First-principles data

[ωB97M-V/SMD//B3LYP-D4] 3rd TS for Hf-O cleavage with HF2⁻(aq) as the etching species and the Hf(OH)3-OHf(OH)3 cluster standing in for HfO2, 2 further explicit waters, etchant at 1 mol/L, a path on which the metal first binds the new group; at this point: Hf-F forms: forming-bond Hf–F Wiberg index = 0.04